Computed values

## cubic BiRuO3 (Pm-3m, no. 221)
revTPSS results
calculated band gap: 0.00 eV

## wadsleyite (Mg2SiO4) (Imma), +2.4% biaxial strain in the (001) plane
MS-PBEl results
calculated band gap: 5.13 eV
measured: unstrained Mg2SiO4 (forsterite, Pnma): band gap 8.7 eV (300 K, normal-incidence specular reflectance)

## trigonal NbMo2S3Se3 (P3m1, no. 156), +0.5% [1-100] uniaxial strain
GFN1-xTB (tight binding) results
remark: doubtful: it relaxed to a cell whose proportions differ from the given one's by over 8%
calculated band gap: 0.00 eV

## monoclinic Nb2BiS6 (C2/m, no. 12), -1.5% (001) biaxial strain, out-of-plane dimension fixed
HSE12s results
calculated band gap: 0.00 eV